| compound | symmetry | method | result |
|---|---|---|---|
| PbFCl-type BrCaH | - | r2SCAN+rVV10 | bulk modulus 30 GPa |
| Tl2BeSnF6 | P1 | r²SCAN | nearest neighbours (Be–F) 1.52 Å; nearest neighbours (Sn–F) 2.03 Å; nearest neighbours (Tl–F) 2.60 Å |
| La8RuIr2Pt | P2/m | r²SCAN | calculated band gap 0.0 eV |
| GeNi2Sc6 | #71 | r²SCAN | electrons per atom (filled shells, Ge 4p) 3.5; band centre from the Fermi level (filled shells, Ge 4p) -2.77 eV |
| Ba5Cr5O14 | C2/m | r2SCAN+U | bulk over shear modulus 2.00; longitudinal sound speed 5.66 km/s; transverse sound speed 3.10 km/s; mean sound speed 3.45 km/s; Debye temperature 425 K; minimum lattice thermal conductivity 1.1 W/(m K) |
| CsKSn2O3 | R-3m | r2SCAN+rVV10 | energy above hull 21 meV/atom; cohesive energy 4.07 eV/atom; density 4.60 g/cm³; formation energy with spin-orbit coupling -1.607 eV/atom |
| LiVO(AsO4) | Pnma | r2SCAN+U | nearest neighbours (V–O) 1.64 Å; nearest neighbours (As–O) 1.67 Å; nearest neighbours (Li–O) 2.01 Å |
| BLa3N2O3 | #62 | r²SCAN | gap slope with pressure -2.7 meV/GPa; calculated gap slope with log volume 0.35 eV; calculated least direct gap slope with log volume 0.35 eV; hydrostatic bulk modulus 133 GPa |
| ordered CoRh2Ga0.5Al0.5 | #123 | r²SCAN | plasma frequency 4.16 eV; rms Fermi velocity 5.66 ×10⁵ m/s; resistivity times mean free path 24.1 ×10⁻¹⁶ Ω m²; lowest plasma frequency 4.04 eV; highest plasma frequency 4.22 eV; resistivity times mean free path along best axis 23.3 ×10⁻¹⁶ Ω m² |
| AgCuSbTe3 | P21/m | r2SCAN+rVV10 | states at the Fermi level 0.42 per eV per atom |
| Ge3Ir4Sr2Ta | #115 | r²SCAN | plasma frequency 2.60 eV; rms Fermi velocity 3.05 ×10⁵ m/s; resistivity times mean free path 24.9 ×10⁻¹⁶ Ω m²; lowest plasma frequency 1.08 eV; highest plasma frequency 3.09 eV; resistivity times mean free path along best axis 17.7 ×10⁻¹⁶ Ω m² |
| CoSi | #14 | r²SCAN | resistivity times mean free path along worst axis 141 ×10⁻¹⁶ Ω m² |